Calculated properties

Crystal; Symmetry; System; Theory; Remark; Result
Ir; #225; close-packed A-step edge (square microfacet) on the (111) face, unreconstructed, one layer high; r2SCAN+rVV10 on rescaled PBEsol geometries; this method missed its lab check; "step-edge energy per unit length normalised by that of the close-packed B-type edge (triangular microfacet) 1.14; isolated-step energy per unit length (extrapolated from terrace widths of 6.3 to 13.3 Å) 265.7 meV/Å"
Rh; #225; step running along the [010] direction on the (100) facet, unreconstructed, one layer high; r2SCAN+rVV10 on rescaled PBEsol geometries; "this method missed its lab check; run without spin, though a magnetic state lies lower"; "step energy per unit length normalized to that of the step along [011] 1.43; isolated-step energy per unit length (extrapolated from terrace widths of 5.7 to 13.2 Å) 117.2 meV/Å"
Ni-Al compound NiAl; #221; step running parallel to [011] on Al-terminated (100) terraces, unreconstructed, one layer high; PBEsol; "the same calculation in r2SCAN+rVV10 missed its lab check; not converged with the slab's thickness or the k-mesh; sensitive to numerical error, as the lowest step costs so little"; step energy per unit length normalized to that of the step along [010] 11.01
W; #229; step running along the [1-10] direction on the (110) facet, unreconstructed, one layer high; r2SCAN+rVV10 on rescaled PBEsol geometries; this method missed its lab check; "step energy per unit length normalized to that of the step along [1-11] 1.15; isolated-step energy per unit length (extrapolated from terrace widths of 4.7 to 14.2 Å) 248.8 meV/Å"
Ru-Al compound RuAl; #221; step running parallel to [010] on Al-terminated (100) terraces, unreconstructed, one layer high; RPBE on rescaled PBEsol geometries; the same calculation in r2SCAN+rVV10 missed its lab check; "step energy per unit length normalized to that of the step along [011] 1.09; isolated-step energy per unit length (extrapolated from terrace widths of 6.0 to 14.9 Å) 290.7 meV/Å"
Cu; #225; open [11-2] step on the (111) surface, unreconstructed, one layer high; PBEsol; the same calculation in r2SCAN+rVV10 missed its lab check; "step-edge energy per unit length normalised by that of the close-packed B-type edge (triangular microfacet) 1.18; isolated-step energy per unit length (extrapolated from terrace widths of 5.0 to 12.6 Å) 138.8 meV/Å"
Al; #225; step running along the [010] direction on the (100) facet, unreconstructed, one layer high; r2SCAN+rVV10 on rescaled PBEsol geometries; "this method missed its lab check; not converged with the slab's thickness or the k-mesh"; "step energy per unit length normalized to that of the step along [011] 1.29; isolated-step energy per unit length (extrapolated from terrace widths of 6.0 to 14.1 Å) 69.2 meV/Å"
TiN (titanium nitride); #225; step running along the [011] direction on the (100) facet, unreconstructed, one layer high; RPBE on rescaled PBEsol geometries; the same calculation in r2SCAN+rVV10 missed its lab check; "step energy per unit length normalized to that of the step along [010] 1.50; isolated-step energy per unit length (extrapolated from terrace widths of 4.5 to 13.4 Å) 272.0 meV/Å"
Ta; #229; step running along the [1-11] direction on the (110) facet, unreconstructed, one layer high; LDA on rescaled PBEsol geometries; the same calculation in r2SCAN+rVV10 missed its lab check; "step energy per unit length normalized to that of the step along [001] 1.20; isolated-step energy per unit length (extrapolated from terrace widths of 6.7 to 14.7 Å) 181.0 meV/Å"
Ru; P63/mmc; step along [0001] on the (10-10) surface, unreconstructed, one layer high; PBEsol; the same calculation in r2SCAN+rVV10 missed its lab check; "step energy per unit length normalized to that of the step along [-12-10] 2.62; isolated-step energy per unit length (extrapolated from terrace widths of 4.0 to 14.8 Å) 256.0 meV/Å"
Al3Sc; -; B step (close-packed, with a triangular microfacet) on the (111) surface, L12 structure, unreconstructed, one layer high; RPBE on rescaled PBEsol geometries; the same calculation in r2SCAN+rVV10 missed its lab check; ratio of step energies (this one's per length to that of the A step (close-packed, with a square microfacet)) 1.28